formula	symmetry	case	functional	remark	result
trigonal MnPd₂O₆	P3̄1m	neutral vacancy on the oxygen sublattice (V_O), periodic cell with 27 atoms	r²SCAN	-	total spin moment m_s of the cell 9 Bohr magnetons; maximum local spin moment 2.913 Bohr magnetons
orthorhombic Cs₂LiBi	Cmcm	tin incorporated on the bismuth sublattice (Sn_Bi), site fraction 1/8	r2SCAN+rVV10	-	total spin moment m_s of the cell 1 Bohr magnetons; maximum local spin moment 0.240 Bohr magnetons
trigonal SrBi₂O₆	P3̄1m	germanium incorporated on the bismuth sublattice (Ge_Bi), site fraction 1/6	HSE	-	total spin moment m_s of the cell 1 Bohr magnetons; maximum local spin moment 0.150 Bohr magnetons
cubic pyrochlore calcium pyroniobate	-	iron incorporated on the niobium sublattice (Fe_Nb), site fraction 1/8	r²SCAN	-	total spin moment m_s of the cell 3 Bohr magnetons; maximum local spin moment 2.412 Bohr magnetons
monoclinic Ba₂BiTaO₆	-	germanium incorporated on the tantalum sublattice (Ge_Ta), site fraction 1/4	HSE	doubtful	total spin moment m_s of the cell 1 Bohr magnetons
In4GaAl3P8	Pm	neutral Al vacancy (site 1 of 3), 32-atom cell	GGA-PBEsol	doubtful	total spin moment m_s of the cell 0.483 Bohr magnetons; maximum local spin moment 0.068 Bohr magnetons
rock-salt neodymium monophosphide	-	lanthanum incorporated on the neodymium sublattice (La_Nd), site fraction 1/16	GGA-PBEsol	doubtful	total spin moment m_s of the cell 44.78 Bohr magnetons; maximum local spin moment 3.001 Bohr magnetons
zinc-blende mercuric selenide	-	cobalt incorporated on the mercury sublattice (Co_Hg), doped with 12.5% cobalt	WC	-	total spin moment m_s of the cell 2.969 Bohr magnetons; maximum local spin moment 2.360 Bohr magnetons
trigonal Bi₃Te₂S	P3̄m1	nickel incorporated on the bismuth sublattice (Ni_Bi) (next to 3 S), site fraction 1/18	rev-vdW-DF2	doubtful: the moment doesn't fit the electron count, so bands are partly filled on this k-mesh	total spin moment m_s of the cell 1.222 Bohr magnetons; maximum local spin moment 1.072 Bohr magnetons
monoclinic TlNbOF₄	C2	zirconium incorporated on the niobium sublattice (Zr_Nb), site fraction 1/4	GGA-PBEsol	doubtful	total spin moment m_s of the cell 0.168 Bohr magnetons; maximum local spin moment 0.076 Bohr magnetons
TiO2-II	Pbcn	Cu substituting for Ti, 25% Cu	TPSS	-	total spin moment m_s of the cell 1 Bohr magnetons; maximum local spin moment 0.490 Bohr magnetons
monoclinic AlB₆N₇	C2	neutral hydrogen interstitial (Hᵢ), periodic cell with 56 atoms	r²SCAN	doubtful: the cell isn't fully relaxed	total spin moment m_s of the cell 1 Bohr magnetons; maximum local spin moment 0.175 Bohr magnetons